When a neutral P vacancy (site 3 of 3) in Ga3AlNP3 (space group R3m) (32-atom cell) is calculated with optPBE-vdW, the DOS within ~0.4 eV of E_F is 0.111 states/eV per atom.
When Ni6CuAgAl4 (space group I4/mmm, tetragonal) is calculated with TM, the DOS within ~0.4 eV of E_F is 0.488 states/eV per atom and the enthalpy of mixing ΔH_mix from the P4/mmm end members Ni3CuAl2 and Ni3AgAl2 is 21.19 meV/atom.
When Mn on the Fe site (Mn_Fe) (next to 9 Ni and 3 Pd) in Fe3CoPd2Ni6 (space group Pm, monoclinic) (on 1 of 6 sublattice sites) is calculated with LDA, the DOS within ~0.4 eV of E_F is 0.866 states/eV per atom, the spin polarisation of the electronic states near the Fermi level is -46.84 %, the cell spin magnetic moment is 29.68 μ_B and the maximum local spin moment is 3.392 μ_B.
When SrCu3 (space group C2/m, monoclinic) is calculated with HSE06, the DOS within ~0.4 eV of E_F is 0.356 states/eV per atom.
We ran r²SCAN on V4Mo3Co (space group P4/mmm, tetragonal) and found that its DOS within ~0.4 eV of E_F is 0.800 states/eV per atom, its spin polarisation of the electronic states near the Fermi level is 20.63 % and its maximum local spin moment is 1.518 μ_B.
When V substituting for Ta (site 2 of 2) in 4Hb-TaSe2 (space group P63/mmc) (25% V) is calculated with r2SCAN+D3(BJ) (remark: doubtful), the DOS within ~0.4 eV of E_F is 0.417 states/eV per atom, the spin polarisation of the electronic states near the Fermi level is 18.98 % and the cell spin magnetic moment is 0.387 μ_B.
When Cu on the Ag site (Cu_Ag) in Ca2AgGa3Ge4 (space group P-4m2, tetragonal) (with 25% copper) is calculated with PBEsol, the DOS within ~0.4 eV of E_F is 0.301 states/eV per atom.
We ran PBEsol on Ti3Pd5 (space group P4/mmm) and found that its DOS within ~0.4 eV of E_F is 0.767 states/eV per atom.
When a neutral C vacancy (V_C) in Ti5CN4 (space group I4/mmm, tetragonal) (cell size N_atoms = 50) is calculated with r²SCAN, the DOS within ~0.4 eV of E_F is 0.393 states/eV per atom.
We ran OFR2 on Si6C (space group R3m) and found that its DOS within ~0.4 eV of E_F is 0.085 states/eV per atom.
We ran rev-vdW-DF2 on Ir on the Co site (Ir_Co) in SrCo3Ge2 (space group P6/mmm, hexagonal) (on 1 of 18 sublattice sites) and found that its DOS within ~0.4 eV of E_F is 0.895 states/eV per atom.
We ran WC on Hf on the vanadium site (Hf_V) in C15 Laves phase TaV2 (on 1 of 16 sublattice sites) and found that its DOS within ~0.4 eV of E_F is 1.269 states/eV per atom.